First-principles data

Crystal; Space group; System; Method; Result
Al4 Rh1 Ru3; P4/mmm, tetragonal; Cd dopant on an Al site (CdAl) (next to 4 Rh and 4 Ru), 1 out of 16; r²SCAN; substitution energy E_sub 2.9 eV
ordered RuSi0.125Ge0.875; R3, rhombohedral; -; r²SCAN; formation energy -0.3 eV per atom
Au2 Ni4 Sn7; -; (001)-oriented film, roughly 8 angstroms thick, using the ordered phase's crystallographic axes, outermost tin atoms replaced by silicon; r²SCAN; work function 4.8 eV
Sb3 Te2; R-3m, rhombohedral; -; vdW-DF-C09; calculated band gap 0.0 eV